DFT results

SG4 gives Ti2V2AlN3 (P63/mmc) a density of states within about 0.4 eV of the Fermi level of 0.543 states/eV per atom. r2SCAN+rVV10 gives CoNiAl6(11-20) (R3m) (6.9 Å thick film) a work function of 4.2 eV. HSE06 hybrid DFT predicts that the (001) surface of Zr6NbRh5 (Immm) (6.9 Å film) (remark: doubtful: it includes the strain energy of another functional's geometry) has a surface energy of 1.7 J/m². r2SCANh gives Cd2GeSiP4 (I-4) a calculated widest gap near the Fermi level of 2.121 eV and a calculated gap between filled and empty levels of 2.121 eV. DFT (PBEsol) gives ThTlTe2Br (P21/m) a formation energy of -1.0 eV per atom. TASK predicts that P incorporated on the S sublattice (site 5 of 7) in TaW3S7Se (Pm) (substituted fraction x = 1/28) has a density of states within about 0.4 eV of the Fermi level of 0.223 states/eV per atom. r2SCAN meta-GGA gives TiIn (Pmma) a volume of 19 Å³ per atom. DFT (PBEsol) predicts that Zr2W2C3(11-20) (R-3m) (6.3 Å thick film) has a surface energy of 3.4 J/m². DFT-LDA predicts that MgCd2STe2 (P3m1) has a hole mass (harmonic mean over directions) of 0.218 m_e. r2SCAN meta-GGA gives Bi substituting for Ge (site 1 of 7) in Sn5Ge7 (P3m1) (1 in 21) a lattice constant a of 4.304 Å, a lattice constant c of 21.27 Å, a mean distance from the doped site to its 4 nearest neighbours of 2.832 Å and a change in volume per atom of 2.090 %. r2SCAN meta-GGA gives Fe3Co4Pd3 (P3m1) a density of states within about 0.4 eV of the Fermi level of 0.784 states/eV per atom, a spin polarisation near the Fermi level of -65.05 % and a largest spin moment on one atom of 2.926 μB. r2SCAN meta-GGA gives a neutral Cu monovacancy (site 3 of 3) in Cu3Zn (C2/m) (simulation box of 32 atoms) a density of states within about 0.4 eV of the Fermi level of 0.266 states/eV per atom. PET-OMat-S (machine-learned potential) predicts that MgScCuZn(110) (F-43m) (4.5 Å thick film) has a surface energy of 1.1 J/m². r2SCAN-L gives Cu substituting for Co in RbCoF3 (P4/mmm) (1 in 6) a spin polarisation near the Fermi level of 9.01 %, a net spin moment of the cell of 2.389 μB and a largest spin moment on one atom of 2.741 μB. revTPSS predicts that Bi2S2Se(100) (Immm) (12.2 Å thick film) (remark: doubtful: it includes the strain energy of another functional's geometry) has a surface energy of 0.3 J/m². r2SCAN meta-GGA gives Au substituting for Ag (site 1 of 2) in Ag2CuAsS4 (I-4) (1 in 8) a substitution energy of 0.7 eV. vdW-DF3-opt1 predicts that Ta incorporated on the Ti sublattice in TiZn (P4/mmm) (substituted fraction x = 1/16) has a density of states within about 0.4 eV of the Fermi level of 0.991 states/eV per atom. HSE06 hybrid DFT gives HfZr5Al2N2 (Amm2) a volume of 17 Å³ per atom. PBEsol+D3 gives a neutral Li monovacancy in LiF (I4/mmm) (biaxially strained by -1.6% in the (001) plane, cell of 32 atoms) a net spin moment of the cell of 0.994 μB and a largest spin moment on one atom of 0.096 μB. HSE06 hybrid DFT gives Ir incorporated on the Pt sublattice (11-fold site) in Pt2Si (P31m) (substituted fraction x = 1/18) a density of states within about 0.4 eV of the Fermi level of 0.191 states/eV per atom. MACE-MPA-0 (machine-learned potential) gives Hg incorporated on the Cd sublattice (site 1 of 6) in Cd8S5SeTe2 (Pmm2) (substituted fraction x = 1/16) a substitution energy of 0.8 eV. PET-OMAD-S (machine-learned potential) predicts that Hf3Ti9Ga4N2 (Fmmm) has a bulk modulus of 127 GPa. BLYP predicts that MgPtAgGa(110) (F-43m) (11.1 Å thick film) has a density of states within about 0.2 eV of the Fermi level of 0.337 states/eV per atom. r2SCAN meta-GGA gives a neutral La vacancy (next to 14 Ga and 2 Mg) in Mg2La3Ga9 (C2/m) (28-atom cell, from the pure elements) a formation energy of 2.9 eV.